Calculated properties

- Al2PAs (space group R3m): rSCAN ΔEf -0.70 eV per atom
- CuRbO (space group I4/mmm), relaxed from I-4m2: DFT-r2SCAN ΔEf -1.08 eV per atom
- Ga5PSb4 (space group Imm2): MACE-MPA-0 (machine-learned potential) ΔEf -0.19 eV per atom
- InGaS2 (space group P3m1): PBE+D3(BJ) ΔEf -0.62 eV per atom
- MnCo3La2Si4 (space group P-4m2): DFT-PBE ΔEf -0.67 eV per atom
- Mn2P (dimanganese phosphide) (space group P-62m): DFT-PBE (remark: doubtful: it includes the strain energy of another functional's geometry) ΔEf -0.52 eV per atom
- NiPd2TiSi4 (space group Pm): DFT-PBEsol ΔEf -0.53 eV per atom
- Ti2CrSi6 (space group C222): PET-OMat-S (machine-learned potential) ΔEf -0.45 eV per atom